Computed values

DFT (r2SCAN) predicts that hexagonal LaPdBi (P63mc, No. 186) has a −ΔE_rxn for N2 uptake of 0.87 eV per molecule and a relative mass taken up as N2 in the first step of 2.3 %.